phonons alone in r2SCAN, at 300 K gives Zr3B4C (space group R-3m) a mean free path of electrons at 300 K in r2SCAN of 36.5 nm.
phonons alone in r2SCAN, at 300 K gives Mg₂HfB₆ (space group P6/mmm, no. 191) a mean free path of electrons at 300 K in r2SCAN of 15.6 nm.
phonons alone in r2SCAN, at 300 K gives Ni₃In₂Ga (space group P6̄m2, no. 187) a mean free path of electrons at 300 K in r2SCAN of 14.7 nm.
phonons alone in r2SCAN, at 300 K predicts that CaCoGa₂Al₄ (space group P4/mmm, no. 123) has a mean free path of electrons at 300 K in r2SCAN of 10.5 nm.
phonons alone in r2SCAN, at 300 K predicts that Ni3BeSi4 (space group R-3m) has a mean free path of electrons at 300 K in r2SCAN of 23.0 nm.
phonons alone in r2SCAN, at 300 K gives LuHfN₂ (space group P4/mmm, no. 123) a mean free path of electrons at 300 K in r2SCAN of 9.0 nm.
phonons alone in r2SCAN, at 300 K predicts that Ti₄GeB₄N (space group P6₃/mmc, no. 194) has a mean free path of electrons at 300 K in r2SCAN of 5.3 nm.
phonons alone in r2SCAN, at 300 K gives MgCu₂Ge (space group I4₁/amd, no. 141) a mean free path of electrons at 300 K in r2SCAN of 12.2 nm.